| crystal | symmetry | theory | result |
|---|---|---|---|
| Y2NiRh2Si3 | Amm2 | r2SCAN meta-GGA | Y 4d orbital occupancy per atom 2.1; DOS-weighted average of E − E$_F$ over occupied Y 4d states -2.63 eV; Ni 3d orbital occupancy per atom 8.9; DOS-weighted average of E − E$_F$ over occupied Ni 3d states -2.00 eV; Rh 4d orbital occupancy per atom 8.4; DOS-weighted average of E − E$_F$ over occupied Rh 4d states -3.31 eV |
| triclinic C$_{13}$H$_{13}$BrO$_3$S | #2 | r²SCAN+rVV10 | S 3p orbital occupancy per atom 4.0; occupied S 3p band center relative to the valence band maximum -2.06 eV; Br 4p orbital occupancy per atom 5.0; occupied Br 4p band center relative to the valence band maximum -2.53 eV |
| rhombohedral cesium magnesium palladium fluoride (Cs$_2$MgPd$_3$F$_{12}$) | #166 | r2SCAN meta-GGA | Cs 5p orbital occupancy per atom 6.0; DOS-weighted average of E − E$_F$ over occupied Cs 5p states -7.26 eV; Pd 4d orbital occupancy per atom 8.0; DOS-weighted average of E − E$_F$ over occupied Pd 4d states -3.05 eV; F 2p orbital occupancy per atom 5.7; DOS-weighted average of E − E$_F$ over occupied F 2p states -4.49 eV |
| tetragonal La-Y-Pd compound LaY$_4$Pd$_5$ | #123 | r2SCAN meta-GGA | Pd 4d orbital occupancy per atom 9.3; DOS-weighted average of E − E$_F$ over occupied Pd 4d states -3.39 eV |
| rhombohedral Sr-Ni-Zn-Ga compound SrNiZnGa | #160 | r2SCAN meta-GGA | Ni 3d orbital occupancy per atom 9.0; DOS-weighted average of E − E$_F$ over occupied Ni 3d states -1.70 eV; Zn 3d orbital occupancy per atom 10; DOS-weighted average of E − E$_F$ over occupied Zn 3d states -7.58 eV; Ga 4s orbital occupancy per atom 1.5; DOS-weighted average of E − E$_F$ over occupied Ga 4s states -6.87 eV |
| monoclinic Ba-Cu-Sn compound Ba$_6$Cu$_2$Sn$_7$ | #12 | r2SCAN meta-GGA | Sn 5p orbital occupancy per atom 3.5; DOS-weighted average of E − E$_F$ over occupied Sn 5p states -1.50 eV |
| triclinic Mg-In-Bi compound Mg$_2$In$_4$Bi$_3$ | #2 | r²SCAN+rVV10 | In 5s orbital occupancy per atom 1.4; DOS-weighted average of E − E$_F$ over occupied In 5s states -4.84 eV; In 5p orbital occupancy per atom 1.9; Bi 6s orbital occupancy per atom 1.8; DOS-weighted average of E − E$_F$ over occupied Bi 6s states -10.84 eV; Bi 6p orbital occupancy per atom 3.6 |
| monoclinic Te$_2$Br | #8 | r²SCAN+rVV10 | Te 5s orbital occupancy per atom 1.9; occupied Te 5s band center relative to the valence band maximum -11.14 eV; Te 5p orbital occupancy per atom 3.8; occupied Te 5p band center relative to the valence band maximum -3.00 eV; Br 4p orbital occupancy per atom 5.4; occupied Br 4p band center relative to the valence band maximum -2.24 eV |
| monoclinic Ba-Pd-Au-In compound Ba$_8$PdAu$_2$In | #10 | r2SCAN meta-GGA | In 5s orbital occupancy per atom 1.8; DOS-weighted average of E − E$_F$ over occupied In 5s states -5.08 eV; In 5p orbital occupancy per atom 3.3; DOS-weighted average of E − E$_F$ over occupied In 5p states -0.85 eV |
| tetragonal rubidium thallium neptunium fluoride (Rb$_2$TlNpF$_8$) | #119 | r²SCAN+U | Np 6d orbital occupancy per atom 1.3; occupied Np 6d band center relative to the valence band maximum -3.91 eV; Np 5f orbital occupancy per atom 3.3; occupied Np 5f band center relative to the valence band maximum -1.64 eV; F 2p orbital occupancy per atom 5.5; occupied F 2p band center relative to the valence band maximum -2.68 eV |
| orthorhombic La-Pt-Bi compound La$_4$Pt$_2$Bi | #63 | r2SCAN meta-GGA | Bi 6s orbital occupancy per atom 1.6; DOS-weighted average of E − E$_F$ over occupied Bi 6s states -10.68 eV; Bi 6p orbital occupancy per atom 3.7; DOS-weighted average of E − E$_F$ over occupied Bi 6p states -2.17 eV |
| orthorhombic Cm$_3$SbO$_7$ | #63 | r2SCAN meta-GGA | Cm 6d orbital occupancy per atom 1.1; occupied Cm 6d band center relative to the VBM -3.47 eV; Cm 5f orbital occupancy per atom 7.1; occupied Cm 5f band center relative to the VBM -1.15 eV; Sb 5s orbital occupancy per atom 0.7; occupied Sb 5s band center relative to the valence band maximum -8.84 eV |
| Yb4Ge3O9F6 | Cmcm | r2SCAN meta-GGA | Yb 5d orbital occupancy per atom 1.0; occupied Yb 5d band center relative to the valence band maximum -3.46 eV; Yb 4f orbital occupancy per atom 13; occupied Yb 4f band center relative to the valence band maximum -1.28 eV; Ge 4s orbital occupancy per atom 0.5; occupied Ge 4s band center relative to the valence band maximum -7.07 eV |
| trigonal barium strontium iron oxide (BaSrFe$_4$O$_8$) | #162 | r²SCAN+U | Ba 5p orbital occupancy per atom 5.9; occupied Ba 5p band center relative to the valence band maximum -11.08 eV; Fe 3d orbital occupancy per atom 5.8; occupied Fe 3d band center relative to the valence band maximum -4.50 eV; O 2p orbital occupancy per atom 5.2; occupied O 2p band center relative to the valence band maximum -2.06 eV |
| monoclinic iridium phosphide (IrP$_2$) | #14 | r2SCAN meta-GGA | Ir 5d orbital occupancy per atom 7.8; occupied Ir 5d band center relative to the valence band maximum -3.62 eV; P 3p orbital occupancy per atom 3.4; occupied P 3p band center relative to the valence band maximum -4.14 eV |
| orthorhombic Y$_5$Si$_2$As$_2$ | #64 | r2SCAN meta-GGA | As 4p orbital occupancy per atom 4.0; DOS-weighted average of E − E$_F$ over occupied As 4p states -3.18 eV |
| orthorhombic La-In compound La$_3$In$_7$ | #65 | r2SCAN meta-GGA | La 5d orbital occupancy per atom 2.4; DOS-weighted average of E − E$_F$ over occupied La 5d states -1.92 eV; La 4f orbital occupancy per atom 0.1; DOS-weighted average of E − E$_F$ over occupied La 4f states -1.15 eV; In 5s orbital occupancy per atom 1.2; DOS-weighted average of E − E$_F$ over occupied In 5s states -5.14 eV |
| monoclinic thallium tin bromide (TlSn$_5$Br$_{12}$) | #12 | r²SCAN+rVV10 | Tl 6s orbital occupancy per atom 2.0; DOS-weighted average of E − E$_F$ over occupied Tl 6s states -4.06 eV; Tl 6p orbital occupancy per atom 0.8; Sn 5s orbital occupancy per atom 1.9; DOS-weighted average of E − E$_F$ over occupied Sn 5s states -5.39 eV; Sn 5p orbital occupancy per atom 1.5 |
| Ti3AgN | Cmcm | r2SCAN meta-GGA | Ti 3d orbital occupancy per atom 2.8; DOS-weighted average of E − E$_F$ over occupied Ti 3d states -1.83 eV; Ag 4d orbital occupancy per atom 9.7; DOS-weighted average of E − E$_F$ over occupied Ag 4d states -5.45 eV; N 2p orbital occupancy per atom 4.2; DOS-weighted average of E − E$_F$ over occupied N 2p states -5.35 eV |
| rhombohedral potassium scandium zirconium telluride (K$_3$Sc$_3$ZrTe$_8$) | #166 | r²SCAN+rVV10 | Te 5p orbital occupancy per atom 4.8; occupied Te 5p band center relative to the valence band maximum -2.28 eV |
| trigonal SrTlIO$_6$ | #149 | r2SCAN meta-GGA | Tl 6s orbital occupancy per atom 0.8; occupied Tl 6s band center relative to the valence band maximum -5.37 eV; Tl 6p orbital occupancy per atom 0.7; occupied Tl 6p band center relative to the valence band maximum -3.13 eV; I 5p orbital occupancy per atom 1.4; occupied I 5p band center relative to the valence band maximum -5.68 eV |
| monoclinic zirconium nickel palladium arsenide (Zr$_3$NiPd$_3$As$_4$) | #6 | r2SCAN meta-GGA | Zr 4d orbital occupancy per atom 3.0; DOS-weighted average of E − E$_F$ over occupied Zr 4d states -2.98 eV; Ni 3d orbital occupancy per atom 8.9; DOS-weighted average of E − E$_F$ over occupied Ni 3d states -2.12 eV; Pd 4d orbital occupancy per atom 9.2; DOS-weighted average of E − E$_F$ over occupied Pd 4d states -3.84 eV |
| tetragonal Ba-In-Ga-Al compound Ba$_2$InGa$_4$Al$_3$ | #115 | r2SCAN meta-GGA | Ba 5p orbital occupancy per atom 5.9; DOS-weighted average of E − E$_F$ over occupied Ba 5p states -13.75 eV; In 5s orbital occupancy per atom 1.1; DOS-weighted average of E − E$_F$ over occupied In 5s states -5.96 eV; In 5p orbital occupancy per atom 2.1; DOS-weighted average of E − E$_F$ over occupied In 5p states -3.59 eV |
| hexagonal Ba-Ag-Al compound BaAg$_2$Al$_3$ | #191 | r2SCAN meta-GGA | Ba 5p orbital occupancy per atom 6.0; DOS-weighted average of E − E$_F$ over occupied Ba 5p states -13.27 eV; Ag 4d orbital occupancy per atom 9.8; DOS-weighted average of E − E$_F$ over occupied Ag 4d states -5.45 eV; Al 3p orbital occupancy per atom 2.6; DOS-weighted average of E − E$_F$ over occupied Al 3p states -2.79 eV |